Calculated properties

the lanthanum magnesium germanide La2MgGe2 in P4/mbm, tetragonal was studied in r2SCAN, where its magnetic moment equals 0.00 μB per atom.
Within r²SCAN+rVV10, the (11-3) surface of PtRuP8F24 in C2 (remark: perhaps lowered by a distortion) is found to have a surface energy of 0.10 J/m².
La2Sc5Zr3C2N8 in Cm, monoclinic was studied in r2SCAN, where its density equals 5.63 g/cm³ and its states at Fermi level equals 0.12 per eV per atom.
BeGaAlGeN4 in I-4 was studied in r²SCAN, Reuss's bound at 300 K, where its Reuss bulk modulus at 300 K by r2SCAN equals 198.4 GPa.
the calcium cadmium sulfide CaCd3S4 in Pm-3m, cubic was studied in r2SCAN, where its formation energy equals -1.14 eV per atom.
Within the study of adsorption in HSE06 (starting from r²SCAN's structures), the (001) face of potassium niobium oxide KNb3O8 in P2_1/m, monoclinic (slab: large) is found to have an adsorption energy of OH by HSE06 of 2.43 eV.
the lanthanum silver niobium oxide La11AgNb4O28 in P1, triclinic was studied in r2SCAN, where its volume equals 14.8 Å³ per atom.
Within r²SCAN+rVV10, In2GaAs3 in P3m1 is found to have a shear modulus of 32 GPa and a Young's modulus of 83 GPa.
SnSe2 in P-1 was studied in r²SCAN+rVV10, where its bulk modulus equals 33 GPa.
Within r²SCANh, PbLa8Ta3O21 in C2/m is found to have a magnetic moment of 0.00 μB per atom.
The (001) surface of BaOs2B2 in I4/mmm was studied in RPBE, where its adsorption energy of OH by RPBE equals -1.01 eV.
NaSn6Ge24TcTe32 in Cm, monoclinic was studied in r²SCAN+rVV10, where its largest atomic moment equals 1.39 μB, its magnetisation equals 0.00 T and its lead of parallel spins over the best other order equals -3 meV per magnetic atom.
Within r²SCAN+rVV10, the (0001) face of LaNi3 intermetallic in R-3m, rhombohedral is found to have a work function of 2.88 eV.
Within HSE06+D3, Cs3LiAg2TeS2 in P2_1/m, monoclinic is found to have a formation energy of -0.97 eV per atom.
ZnZr(BO3)2 in R-3, rhombohedral was studied in HSE06, where its formation energy equals -2.62 eV per atom.
A neutral V_N center in Al8C3N4 in R-3m, rhombohedral (N-rich chemical potentials) was studied in r2SCAN, where its formation energy equals 4.40 eV.
Within RPBE, the (001) face of tungsten silicide WSi in P4/nmm, tetragonal (slab: large) is found to have an adsorption energy of C by RPBE of 1.69 eV, an adsorption energy of O by RPBE of -0.11 eV and an adsorption energy of C less that of O by RPBE of 1.81 eV.
Within r2SCAN, the (111) face of niobium gallium silicide Nb3GaSi5 in C2, monoclinic is found to have a surface energy of 2.08 J/m².
BeSi3As2 in I-4m2, tetragonal was studied in HSE06, where its calculated band gap equals 1.12 eV.
the calcium zinc gallium oxide CaZnGa4O8 in F-43m, cubic was studied in HSEsol, where its calculated band gap equals 4.38 eV.
Sc2PbC in P63/mmc was studied in r2SCAN, where its shear modulus equals 62 GPa and its Young's modulus equals 152 GPa.
The (100) face of rubidium magnesium aluminum germanide Rb2MgAlGe2 in Pmma, orthorhombic was studied in r2SCAN, where its adsorption energy of whole H2O in r2SCAN equals -0.81 eV.
the lithium bismuth selenide Li7BiSe2 in I4/mmm, tetragonal was studied in r2SCAN, where its magnetic moment equals 0.00 μB per atom.
the indium selenide InSe in Pnnm, orthorhombic was studied in r2SCAN, where its bulk modulus equals 25 GPa. When InSe (phase not stated) is measured, the bulk modulus is 24 GPa.
Within r2SCAN, the (310) surface of Y2Co3Al9 in Cmcm (no spin) is found to have a surface energy of 1.70 J/m².
The (110) face of mercury cadmium niobium oxide HgCdNb2O7 in Ima2, orthorhombic was studied in r2SCAN (remark: may be polar), where its surface energy equals 1.04 J/m².
Within r²SCAN+U, the lithium molybdenum oxide Li5Mo3O12 in P-1, triclinic is found to have a bulk modulus of 33 GPa.
Within r²SCAN+rVV10, Zn2Al4Cr6Te15 in P31m is found to have a lowest optical vibration at Γ of 27 cm⁻¹ and a highest vibration at Γ, without the longitudinal shift of 352 cm⁻¹.
BaCuScTe2S in Cmcm, orthorhombic was studied in HSE06+D3, where its formation energy equals -1.57 eV per atom.
Within r2SCAN, the (011) face of actinium rhodium silicide AcRhSi3 in Cmcm, orthorhombic is found to have a work function of 3.52 eV.
Within r2SCAN, the potassium sodium lanthanum oxide KNaLa2O4 in Pmma, orthorhombic is found to have a volume of 17.7 Å³ per atom.
AgAlGe2Se4 in P21/c was studied in r²SCAN+rVV10, where its shear modulus equals 16 GPa and its Young's modulus equals 42 GPa.